{"compound": "thermal ALD of Mo on Mo(110) using MoO2I2 and HCOOH", "system": "doses: 10 Pa for 2 s then 100 Pa for 10 s, with 5 s purges", "method": "a mean-field microkinetic model on r2SCAN+rVV10//rev-vdW-DF2 (worse than guessing on published processes)", "remark": "this model missed its lab check; saturation is unsure, as dense layers rebuild the surface; no growth of Mo; that may be false, as this functional puts deposition too far uphill", "net Mo loading per cycle at T = 100 °C [atoms/nm²]": 0.00, "net Mo loading per cycle at T = 200 °C [atoms/nm²]": 0.00}
{"compound": "gaseous MoO(SiH3)Cl3", "method": "ωB97X-D3(BJ)", "electric dipole magnitude [D]": 1.04}
{"compound": "gaseous InF(OH)2", "system": "name: fluorodihydroxoindium", "method": "CCSD(T)//ωB97X-D3(BJ)", "remark": "not checked against measurements", "vertical ionisation energy (VIE) [eV]": 11.89, "adiabatic ionisation potential (AIP) [eV]": 10.79, "vertical electron affinity EA_v [eV]": 0.70, "adiabatic electron affinity [eV]": 1.63, "anion vertical detachment energy [eV]": 2.83}
{"compound": "N,N'-diisopropylformamidine adsorbed on α-cristobalite SiO2(101) with 4.9 single silanols per nm²", "system": "coverage 0.61 per nm², intact", "method": "HSE06-D3//r2SCAN+rVV10", "remark": "the same calculation in r2SCAN+rVV10 missed its lab check", "energy of adsorption, negative when adsorption is favorable [eV]": -1.23}
{"compound": "SiC (carborundum)", "space_group": "#186", "system": "substitutional Hf on the Si site at the (4,4) quadruple Shockley stacking fault on the (0001) plane, 4H polytype, Zhdanov numbers counted towards the Si face, charge 0", "method": "r2SCAN (VASP)", "QTAIM charge of Hf in the site adjacent to the fault plane [e]": 2.0, "distance from Hf on the site closest to the fault plane to its nearest C neighbor [Å]": 2.089, "distance of the Hf atom from its nominal position when occupying the site nearest the fault plane [Å]": 0.00, "Bader charge of Hf far from the fault [e]": 2.0, "shortest Hf–C bond length far from the fault [Å]": 2.092, "off-center displacement of Hf far from the fault [Å]": 0.06}
{"compound": "TiN (titanium mononitride)", "space_group": "#225", "system": "unsupported nanowire of diameter 0.83 nm with its axis along [100], made, 24 atoms per repeat, as Ti12N12, 300 K, current along the wire", "method": "RPBE on rescaled r2SCAN geometries", "remark": "not checked against measurements", "ballistic conductance at -0.2 eV relative to the Fermi level [G₀]": 6.52, "ballistic conductance at -0.1 eV relative to the Fermi level [G₀]": 7.46, "ballistic conductance at +0.1 eV relative to the Fermi level [G₀]": 7.99, "ballistic conductance at +0.2 eV relative to the Fermi level [G₀]": 7.98}
{"compound": "oxygen vacancy in amorphous indium–gallium–zinc oxide (In:Ga:Zn atomic ratio 1:2:1)", "method": "HISS", "remark": "a learned potential made the glass; not checked against measurements", "standard deviation of the (+2/0) charge transition level over sites [eV]": 0.39, "standard deviation of the (+2/0) charge transition level over sites, after any downhill hop in each charge state [eV]": 0.40, "σ of ε(+2/0) over sites, both charges on the same site [eV]": 0.36}
{"compound": "amorphous InGaZnO4", "system": "O atom (bonded to 1 In, 1 Ga and 2 Zn; 3.04 Å from the defect) at interstitial H (charge -1; as a hydroxyl; nearest metals Ga at 2.3 Å, Ga at 2.5 Å, Zn at 2.8 Å, In at 2.9 Å and In at 3.0 Å)", "method": "HSE06 on r2SCAN geometries", "remark": "such values missed their lab check; a learned potential made the glass; it may ionize in a larger cell; metals trap two of the electrons, and in HSE06 such forms are almost never as stable as charge +1; includes a lasting rearrangement of the glass", "C_Q(¹⁷O) [MHz]": 4.10}
{"compound": "hydroxylated m-HfO2(-111) with 2.3 terminal and 2.3 bridging OH groups per nm²", "system": "band of the Hf-O stretch of O bonded to two Hf (mixed with the skeletal bend at Hf bonded to two Cl and two O; one mode per cell) at the reacting site after the step O-H* + O-HfCl3* → (O)2HfCl2* + HCl (earlier: HfCl4 binds at O-H and loses Cl as HCl), 1.3 nm² cell", "method": "rev-vdW-DF2", "remark": "such values missed their lab check in r2SCAN+rVV10; the product may have lower forms; less sure, as it couples to atoms that were held", "harmonic vibrational frequency [cm-1]": 427}
{"compound": "otherwise H-terminated Si(001)-(2×1) with rebonded SB steps", "system": "reaction PH3(g) → PH2* + H* (dissociative adsorption) at the two atoms of the upper terrace's last dimer (bare Si and bare Si), 4.73 nm² cell", "method": "transition-state theory on RPBE//r2SCAN+rVV10", "remark": "r2SCAN+rVV10 missed its lab check on barriers", "lg(k/s⁻¹), adsorbed state → TS, at 800 °C": 10.5, "lg(k/s⁻¹), adsorbed state → TS, at 1000 °C": 10.8}
{"compound": "Al segregated at the Σ3 (112)[1-10] symmetric tilt grain boundary in fcc Rh", "system": "one solute atom per 0.71 nm²", "method": "GGA-PBEsol", "remark": "the same calculation in r2SCAN missed its lab check", "min E_seg vs. substitutional solute in bulk Rh (E_seg < 0: segregation favored) [eV]": -0.12}
{"compound": "cyclo[CH2CH2CH2CH2CH2]* → cyclo[CH2CH2CH2CH2CH]* + H* on Ru(0001)", "method": "RPBE//rev-vdW-DF2", "remark": "the reactant is unbound in this method, so this means little", "forward barrier E_a,fwd, referenced to the adsorbed reactant [eV]": 0.81}